Computed values

According to r2SCAN, yttrium solute at the Σ9 (114)[11̄0] coincidence-site-lattice symmetric tilt boundary in bcc molybdenum (most compressed Mo substitutional site, solute coverage 1/0.84 nm⁻²) (remark: this method missed its lab check) has a segregation energy from a substitutional site in bulk Mo (negative if bound) of 0.69 eV.